Calculated properties

Cu4Mo (I4/m, No. 87), keeping the MoNi4 lattice; DFT (PBEsol); ρλ figure of merit for c-axis transport: 10.15 10⁻¹⁶ Ω m²
GeNiPd (P4/nmm, No. 129), (110) plane strained biaxially by +1.5%, remaining dimensions unchanged; MGGAC; density of states within about 0.2 eV of the Fermi energy: 0.174 states/eV per atom
Al4N3P (P-43m), +0.75% biaxial strain in the (001) plane; DFT (PBEsol); lowest optical-branch frequency at the BZ center (negative for an imaginary mode): 234.2 1/cm; κl,avg (300 K): 59.88 W/mK; lattice thermal conductivity perpendicular to the c axis at 300 K: 60.47 W/mK; lattice thermal conductivity parallel to c (300 K): 58.70 W/mK; direction-averaged lattice contribution to the thermal conductivity at 300 K with every element isotopically pure: 59.89 W/mK
Cu2IrMg6 (P-3m1, No. 164); LAK; volume per atom: 17.3 Å³/atom
KInS (P21/m), +3% biaxial strain in the (001) plane, other dimensions held; WC; calculated smallest valence-to-conduction band gap at the same k-point: 1.309 eV
AuF4Rh (Cmmm, No. 65); PBEsol0; calculated energy band gap: 2.37 eV
LaInCN2O2 (P3m1); DFT (r2SCAN); electron effective mass: 0.71 m_0
AsAuCa2 (Fm-3m, No. 225); optB88-vdW (remark: without LO-TO splitting); highest Γ-point phonon frequency: 190 1/cm
Mg3Pb3Se5Te (P3m1, No. 156); hybrid DFT (HSE06); ΔHf: -0.83 eV atom⁻¹
wurtsalt N2ZnZr; DFT (PBEsol); volume per atom: 12.1 Å³/atom
Mo2N4NbRu (P3m1, No. 156); DFT (r2SCAN); density of states within about 0.2 eV of the Fermi energy: 0.483 states/eV per atom
CrB-type GeY, +0.8% isotropic strain within the (001) plane; DFT (LDA); volume per atom: 21.6 Å³/atom
ReFeB2 (Amm2); DFT (PBEsol); density of states within about 0.2 eV of the Fermi energy: 0.634 states/eV per atom; ⟨vF⟩: 3.195 10⁵ m/s; near-EF spin polarization: -39.95 %; max. atomic spin moment ms: 1.365 μB
HLaS2 (P21/m, No. 11), uniaxial ε_[100] = -3%, ε⊥ = 0; hybrid DFT (HSE06) (remark: without LO-TO splitting); highest Γ-point phonon frequency: 2710 1/cm
Al2AsIn2P3 (R3m, No. 160); HISS; calculated energy band gap: 1.74 eV
RbSr2TaO5 (Immm); DFT (PBEsol); lowest optical-branch frequency at the BZ center (negative for an imaginary mode): 71.43 1/cm; ε∞ (isotropic average): 4.017; κl,avg (300 K): 3.686 W/mK; direction-averaged lattice contribution to the thermal conductivity at 300 K with every element isotopically pure: 3.695 W/mK; n_avg (long-wavelength limit, mean over directions): 2.004